Computed values

Within SevenNet-l3i5 (machine-learned potential), Cd3Zn4S7 in R3m, rhombohedral is found to have an energy of formation of -0.72 eV per atom. Within vdW-DF3-opt1, AgZnAlS3 in Cm, monoclinic is found to have an energy of formation of -0.86 eV per atom. Within GGA-PBEsol, B4P2BiSb in P-4m2, tetragonal is found to have an energy of formation of 0.23 eV per atom. Within vdW-DF-cx, Ba2Sr2As2O in I4/mmm, tetragonal (remark: doubtful: it includes the strain energy of another functional's geometry) is found to have an energy of formation of -1.88 eV per atom.